[HSEsol] Sc2Rh4TlAl (P4/mmm) (remark: without LO-TO splitting): highest optical phonon frequency at Γ = 345 cm-1
[MACE-MPA-0 (machine-learned potential)] La2Cu2Au3 (C2/m) (remark: without LO-TO splitting): highest optical phonon frequency at Γ = 143 cm-1
[DFT-PBEsol] AlB2-type CrB2, under biaxial strain of -1.5% in the (0001) plane (remark: without LO-TO splitting): highest optical phonon frequency at Γ = 1001 cm-1
[PET-OMAD-S (machine-learned potential)] SrCuGe3 (I4mm) (remark: without LO-TO splitting): highest optical phonon frequency at Γ = 214 cm-1
[PET-OMat-S (machine-learned potential)] Mg5ZnSe5Te (P3) (remark: without LO-TO splitting): highest optical phonon frequency at Γ = 291 cm-1
[DFT (LDA)] Li2CuIn (F-43m) (remark: without LO-TO splitting): highest optical phonon frequency at Γ = 430 cm-1
[PET-MAD-S 1.6 (machine-learned potential)] LaTaP2 (R-3m) (remark: without LO-TO splitting): highest optical phonon frequency at Γ = 360 cm-1
[DFT-PBEsol] Gd3Pt2AuIn3 (P-62m) (remark: without LO-TO splitting): highest optical phonon frequency at Γ = 162 cm-1